First-principles data

We ran r2SCAN+rVV10 on Mo<sub>5</sub>As<sub>4</sub> (I4/m) and found that its bulk modulus B<sub>0</sub> is 167 GPa.
We ran r²SCAN on AgAu5Si (P4/mmm) and found that its bulk modulus B<sub>0</sub> is 138 GPa.
When Mg<sub>2</sub>AlAsN<sub>4</sub> (P1) is calculated with r²SCAN, the bulk modulus B<sub>0</sub> is 158 GPa.
When Sc<sub>2</sub>CoCuSn<sub>2</sub> (Pmc2<sub>1</sub>) is calculated with LDA, the bulk modulus B<sub>0</sub> is 116 GPa.
We ran r²SCAN on Sr4Ga3Si (Pmm2) and found that its bulk modulus B<sub>0</sub> is 35 GPa.
We ran r2SCAN+rVV10 on Co<sub>6</sub>C<sub>13</sub>O<sub>12</sub>S<sub>2</sub> (Cc) and found that its bulk modulus B<sub>0</sub> is 11 GPa.
When Ce<sub>4</sub>Ni<sub>3</sub>Ga (Pmm2) is calculated with r²SCAN, the bulk modulus B<sub>0</sub> is 45 GPa.
We ran r²SCAN on Na<sub>2</sub>Ag<sub>5</sub>Zn<sub>5</sub> (Pmmm) and found that its bulk modulus B<sub>0</sub> is 66 GPa.
When Sc<sub>2</sub>TiO<sub>5</sub> (Cmc2<sub>1</sub>) is calculated with r2SCAN+rVV10, the bulk modulus B<sub>0</sub> is 176 GPa.
We ran r²SCAN on Hf<sub>2</sub>InC MAX phase (P6<sub>3</sub>/mmc) and found that its bulk modulus B<sub>0</sub> is 139 GPa.
We ran r2SCAN+rVV10 on Mg4ZnO5 (I4/m) and found that its bulk modulus B<sub>0</sub> is 175 GPa.
We ran r2SCAN+rVV10 on Pt4Cd3In (I4/mmm) and found that its bulk modulus B<sub>0</sub> is 170 GPa.
When filled skutterudite CaRu<sub>4</sub>As<sub>12</sub> is calculated with r²SCAN, the bulk modulus B<sub>0</sub> is 133 GPa.
When Sc<sub>2</sub>S (R-3m) is calculated with r2SCAN+rVV10, the bulk modulus B<sub>0</sub> is 78 GPa.
We ran r²SCAN on CePdSn (P-62m) and found that its bulk modulus B<sub>0</sub> is 89 GPa.
When LaHo<sub>2</sub>Si<sub>4</sub> (Immm) is calculated with r²SCAN, the bulk modulus B<sub>0</sub> is 95 GPa.
We ran r2SCAN+rVV10 on ordered HgSe<sub>0.5</sub>S<sub>0.5</sub> (R3m) and found that its bulk modulus B<sub>0</sub> is 57 GPa.
We ran PBEsol on K2NiF4-type Ba<sub>2</sub>ZrO<sub>4</sub> and found that its bulk modulus B<sub>0</sub> is 118 GPa.
We ran r2SCAN+rVV10 on ThRu<sub>3</sub>C (Pm-3m) and found that its bulk modulus B<sub>0</sub> is 242 GPa.
When Ni16Sn15GeO48 (R3) is calculated with r2SCAN+U, the bulk modulus B<sub>0</sub> is 184 GPa.
We ran r²SCAN on Ag8OsV7F48 (R-3) and found that its bulk modulus B<sub>0</sub> is 17 GPa.
As measured, ZrN (Fm-3m) has a bulk modulus of 248 GPa. When ZrN (P63/mmc) is calculated with r²SCAN, the bulk modulus B<sub>0</sub> is 258 GPa.
When monoclinic Mo<sub>9</sub>O<sub>26</sub> (P2/c) is calculated with r2SCAN+U, the bulk modulus B<sub>0</sub> is 99 GPa.
We ran r2SCAN+rVV10 on Ho5AsTe5 (C2/m) and found that its bulk modulus B<sub>0</sub> is 59 GPa.